{"formula": "CO2", "sg": "Pa-3", "xc": "rVV10", "energy relative to the P42/mnm structure [meV/atom]": -7.15}
{"formula": "carbon diselenide", "sg": "#164", "xc": "SevenNet-0 (machine-learned potential)", "remark": "doubtful: it includes the strain energy of another functional's geometry", "energy relative to the P42/mnm structure [meV/atom]": 552.3}
{"formula": "tantalum disulphide", "sg": "#205", "xc": "LDA (VWN)", "remark": "doubtful: it includes the strain energy of another functional's geometry", "energy relative to the P42/mnm structure [meV/atom]": 263.5}
{"formula": "wurtzite beryllium monoxide", "sg": "#186", "xc": "PBEsol", "energy relative to the P42/mnm structure [meV/atom]": -19.12}